[PBEsol] AlSb [F-43m], Be on Al's site, charge -1: Be self-force constant (same in all directions) = 6.1 eV/Å²